Calculated properties

Within r2SCAN+rVV10, the (100) surface of NdBi (Fm-3m) (ending in NdBi over NdBi) is found to have a surface energy of 0.68 J/m².
A (21-30) slab of CdS (No. 186) (half a plane of CdS termination above CdS) was studied in r2SCAN+rVV10, where its surface energy equals 0.63 J/m².
Si on Ga's site in Ag2GaAlO4 (P-3m1) (in equilibrium with the phases into which the crystal would decompose) was studied in r2SCAN with HSE06 band edges, where its formation energy with Fermi level in mid gap equals 0.83 eV.
Al as a dilute alloying solute in β-WB (No. 63) was studied in r2SCAN meta-GGA (remark: it replaces W; with a chemical potential of -0.35 eV for the replaced atom), where its heat of solution from its element equals 0.33 eV.
A (1 0 0) slab of Ti8S3 (No. 12) (Ti termination above Ti and Ti and, on the other side, 2 S termination above Ti) was studied in r2SCAN meta-GGA, where its mean surface energy equals 1.74 J/m² and its mean tensile surface stress averaged over directions equals 1.3 N/m.
Within r2SCAN meta-GGA, a (1 0 1) slab of Bi2Sr2O5 (No. 11) (Bi termination above O (out of SrO), 2 O, Bi, Sr (out of SrO), Sr and 2 O, from the bulk band edges) is found to have an ionization potential of 5.71 eV.
The (103) surface of NiPt5 (P4/mmm) (ending in NiPt5 over NiPt5) was studied in r2SCAN meta-GGA, where its outer atoms move out from slab middle (Ni) equals -0.01 Å.
The (100) surface of TmNi4Cd (F-43m) (ending in half a plane of Cd over 2 Ni) was studied in r2SCAN meta-GGA, where its outer atoms move out from slab middle (Cd) equals -0.06 Å.
Within r2SCAN+U, the (10-12) surface of 4H-SrMnO3 (P63/mmc) (ending in half a plane of O over Mn) is found to have a moment within spheres of topmost atoms (Mn) of 2.30 μB.
Si incorporated on the P sublattice in In3AsP2 (No. 9) (site 4a at 0.38 0.25 0.63, in the growth that favours it most) was studied in r2SCAN+rVV10 with HSE06 band edges, where its formation energy with Fermi level in mid gap equals 0.91 eV.
Within r2SCAN meta-GGA, a (1 0 0) slab of RhYGe2 (No. 71) (RhYGe2 termination above RhYGe2) is found to have a tensile surface stress averaged over directions of 2.0 N/m.
Within r2SCAN+rVV10 with HSE06 band edges, a Hg vacancy defect in Cd2HgS3 (No. 9) (remark: further charges may be stable) is found to have a transition level above valence band (+2/0) of 0.53 eV, a transition level below conduction band (+2/0) of 0.99 eV, a transition level above valence band (0/-1) of 0.64 eV, a transition level below conduction band (0/-1) of 0.88 eV, a transition level above valence band (-1/-2) of 0.69 eV and a transition level below conduction band (-1/-2) of 0.83 eV.